Calculated properties

Crystal & Space group & Method & Electron band mass [m_e] \\
\hline
CsGeS$_{3}$ & P$\bar{1}$, #2 & PBEsol & 0.76 \\